{"compound": "Hf3S4Se2", "space_group": "P3m1", "system": "V_Se^{×} center (site 1 of 2), simulation box of 36 atoms", "method": "PBE+D3(BJ)", "mean outward shift of the defect site's first shell of neighbours [Å]": 0.054, "largest shift of a host atom [Å]": 0.054}
{"compound": "Hf5C3N2", "space_group": "R-3m", "system": "neutral C vacancy (site 2 of 2), 30-atom cell", "method": "r²SCAN", "mean outward shift of the defect site's first shell of neighbours [Å]": 0.102, "largest shift of a host atom [Å]": 0.102}
{"compound": "ordered GaP0.4As0.6", "space_group": "Cm", "system": "As_P^{×} center, simulation box of 30 atoms", "method": "r²SCAN", "mean outward shift of the defect site's first shell of neighbours [Å]": 0.063, "largest shift of a host atom [Å]": 0.070}
{"compound": "TaNb2N3", "space_group": "P-6m2", "system": "V_N^{×} center (next to 6 Nb), 24-atom simulation cell, +1.5% equibiaxial strain parallel to (0001)", "method": "PBEsol", "mean outward shift of the defect site's first shell of neighbours [Å]": 0.017, "largest shift of a host atom [Å]": 0.017}
{"compound": "KFeSe2", "space_group": "C2/c", "system": "V_K^{×} center, simulation box of 32 atoms", "method": "r²SCAN", "mean outward shift of the defect site's first shell of neighbours [Å]": 0.055, "largest shift of a host atom [Å]": 0.206}
{"compound": "WMo3S8", "space_group": "Pmm2", "system": "neutral Mo vacancy (site 2 of 3), 24-atom cell", "method": "PBE+D3(BJ)", "mean outward shift of the defect site's first shell of neighbours [Å]": -0.017, "largest shift of a host atom [Å]": 0.028}
{"compound": "ordered RuGe0.25Si0.75", "space_group": "R3", "system": "Ge_Si^{×} center, simulation box of 32 atoms", "method": "r²SCAN", "mean outward shift of the defect site's first shell of neighbours [Å]": 0.021, "largest shift of a host atom [Å]": 0.056}
{"compound": "NiCuAl", "space_group": "P3m1", "system": "Al_Cu^{×} center, simulation box of 27 atoms", "method": "PBE", "mean outward shift of the defect site's first shell of neighbours [Å]": 0.019, "largest shift of a host atom [Å]": 0.057}
{"compound": "ZnSiO3 ilmenite", "system": "Zn_Si^{×} center, simulation box of 40 atoms", "method": "PBE", "mean outward shift of the defect site's first shell of neighbours [Å]": 0.182, "largest shift of a host atom [Å]": 0.245}
{"compound": "LiFeAs", "space_group": "P4/nmm", "system": "V_As^{×} center, simulation box of 24 atoms", "method": "PBEsol", "remark": "doubtful", "mean outward shift of the defect site's first shell of neighbours [Å]": -0.182, "largest shift of a host atom [Å]": 0.183}
{"compound": "InAl2GaO6", "space_group": "R3", "system": "V_In^{×} center, simulation box of 40 atoms", "method": "r²SCAN", "mean outward shift of the defect site's first shell of neighbours [Å]": 0.091, "largest shift of a host atom [Å]": 0.236}
{"compound": "ordered Sn0.25Ge0.125Si0.625", "space_group": "R3m", "system": "Si_Ge^{×} center, simulation box of 32 atoms", "method": "r²SCAN", "mean outward shift of the defect site's first shell of neighbours [Å]": -0.034, "largest shift of a host atom [Å]": 0.042}